compound	space group	functional	formation energy [eV per atom]
Ag2HgSiSe2Te2	Fmm2	PBEsol	-0.1
Nb3Mo	P4/mmm	PET-OMAD-S (machine-learned potential)	0.0
Nb2VRh	P4/mmm	LDA	-0.2
CsNaGe2F6	Pm	HSE06	-2.5